Q: What does hybrid DFT (HSE06) give for the Sr-Ir-Sn compound SrIrSn [P4/nmm, no. 129] (remark: without LO-TO splitting)?
A: The highest optical phonon frequency at Γ is 189 cm^-1.

Q: What does hybrid DFT (HSE06) give for the Y-Zn-In compound Y2ZnIn [Fm-3m, no. 225] (+0.5% biaxial strain in the (110) plane) (remark: without LO-TO splitting)?
A: The highest optical phonon frequency at Γ is 153 cm^-1.